Calculated properties

When Os migration by the vacancy mechanism in CuAl2 [I4/mcm] (on Al's site, paired with a vacancy of Al) is calculated with PBEsol on r2SCAN geometries (remark: the same calculation in r2SCAN missed its lab check), the Ea for diffusion at constant cv is 0.90 eV. We ran LAK on r2SCAN geometries on an H atom (neighbours In at 2.07 Å (which has 5 O), In at 2.12 Å (4 O), In at 2.14 Å (4 O); nearest O at 2.73 and 2.73 Å) at an O vacancy holding two H (charge +2; as one H on metal and a hydroxyl; the missing O was bonded to 3 In; nearest metals In at 2.1 Å, In at 2.1 Å, In at 2.2 Å, In at 3.0 Å and In at 3.5 Å) in amorphous In-Ga-Zn oxide (In:Ga:Zn = 4:1:1) (remark: such values missed their lab check, which had only other elements; a learned potential made the glass; the structure isn't a minimum in HSE06) and found that its ²H quadrupole coupling constant C_Q is -0.029 MHz and its ηQ is 0.67. We ran r2SCAN+rVV10 on one Pd atom adsorbed on clean p(2×2)-reconstructed Ge(100) with asymmetric dimers (allowing chemical reaction with the surface) (remark: this method missed its lab check; an atom lies within the surface; it reacts with the surface, and a lower structure may well be missing) and found that its atomic binding energy to the surface, referenced to the atom in vacuum (positive if bound) is 4.48 eV. We ran HSE06 on r2SCAN geometries on an O atom (neighbours Zn at 1.94 Å (which has 4 O), Zn at 1.98 Å (4 O), In at 2.14 Å (5 O), In at 2.49 Å (6 O); 2.4 Å from the defect) at interstitial H (charge -1; as H on metal; nearest metals Zn at 1.7 Å, In at 1.9 Å, Zn at 2.2 Å, In at 2.5 Å and Zn at 2.9 Å) in amorphous InZnO_x (In/Zn = 1/3) (remark: such values missed their lab check; a learned potential made the glass; usually not the lowest form at this charge) and found that its oxygen-17 quadrupolar coupling C_Q is -1.83 MHz and its ηQ is 0.74. When Cu on 1L 1T-ZrS2 (one adsorbed atom) is calculated with transition-state theory on PBEsol with r2SCAN+rVV10's prefactor (remark: the same calculation in r2SCAN+rVV10 missed its lab check on barriers), the adatom hop rate per path along the easy diffusion direction at 25 °C is 10 s⁻¹, the adatom hop rate per path along the easy diffusion direction at 100 °C is 2100 s⁻¹, the adatom hop rate per path along the easy diffusion direction at 250 °C is 920000 s⁻¹ and the adatom hop rate per path along the easy diffusion direction at 400 °C is 2.7e+07 s⁻¹. We ran PBEsol on r2SCAN geometries on Nb migration by the interstitial mechanism in HfB2 [P6/mmm] (remark: not checked against measurements; may not be converged with the cell's size) and found that its dissolution energy of Nb at the rate-limiting saddle point (reference: bulk niobium) is 15.94 eV. We ran harmonic transition-state theory on optB88-vdW//rev-vdW-DF2 on the reaction Ti(N(CH3)2)3(Cp)* → Ti(CH3NCH2)(N(CH3)2)2(Cp)* + H* on Si-terminated C54-TiSi2(111) precovered with 8.8 Si per nm² (slab cell with a surface area of 1.82 nm²) (remark: the same calculation in rev-vdW-DF2 missed its lab check on clean surfaces' barriers; the barrier may be too high, as the path starts above the reactants' lowest state; the search may have missed a lower arrangement of the layer; may be too fast, as any rise to the separated fragments isn't counted) and found that its log10 of the forward rate coefficient in s⁻¹ at 200 °C is 4.6, its log10 of the forward rate coefficient in s⁻¹ at 300 °C is 6.2, its log10 of the forward rate coefficient in s⁻¹ at 400 °C is 7.4 and its log₁₀ of the surface reaction probability per collision from the gas phase at 300 °C is -1.3. We ran transition-state theory on HSE06-D3(BJ)//r2SCAN+rVV10 with a CCSD(T) cluster correction on the reaction O-H* + BCl3 + H2O → O-BCl2* + HCl + H2O (first ligand exchange) on α-cristobalite SiO2(101) with 4.9 single silanols per nm² (1.63 nm² cell) (remark: r2SCAN+rVV10 missed its lab check on barriers; the products lie above the transition state) and found that its lg k, k in s⁻¹, for barrier crossing from an intermediate at 100 °C is 7.7, its lg k, k in s⁻¹, for barrier crossing from an intermediate at 200 °C is 9.1, its lg k, k in s⁻¹, for barrier crossing from an intermediate at 300 °C is 9.9 and its lg k, k in s⁻¹, for barrier crossing from an intermediate at 400 °C is 10.6.